MACE-MPA-0 (machine-learned potential) run on Au3AlGa2O6 (C2/m) finished: polycrystalline shear modulus in the Voigt-Reuss-Hill approximation = 53.62 GPa, Young's modulus (Voigt–Reuss–Hill average) = 142.5 GPa, Poisson's ratio (Hill) = 0.329, polycrystalline longitudinal sound velocity = 4.668 km/s, aggregate shear-wave velocity VS = 2.358 km/s, elastic Debye temperature θD = 341.5 K
PET-OMAD-S (machine-learned potential) run on rhombohedral AlF3 finished: polycrystalline shear modulus in the Voigt-Reuss-Hill approximation = 57.18 GPa, Young's modulus (Voigt–Reuss–Hill average) = 111.9 GPa, elastic tensor component C11 = 101.8 GPa, elastic tensor component C12 = -42.74 GPa, elastic tensor component C13 = 25.39 GPa, elastic tensor component C33 = 158.9 GPa